First-principles data

compound  system  theory  remark  vertical emission energy if radiative (electron capture at charge +1) [eV]
monoclinic HfO₂  Co atom occupying a Hf lattice site (Co_Hf), net spin 2 μB at charge +1 and 3 μB at charge 0, in a metastable form at charge 0  HISS  the same atoms are lower as another defect; the spin is unsure; a lower electronic state was found; such values missed their lab check  4.35